Calculated properties

Crystal & Case & Theory & Shortest bond from adsorbate N to surface In [Å] & Shortest hydrogen bond (N-H···O, from the adsorbate's H to the acceptor) [Å] & Largest change in N-H bond length on adsorption [Å] \\
\hline
NH$_3$-adsorbed hydroxylated bixbyite In$_2$O$_3$ (111) surface, 3.4 bridging OH groups/nm² & not dissociated, surface concentration 0.56E14 cm-2 & r²SCAN+rVV10 & 2.29 & 1.81 & 0.021 \\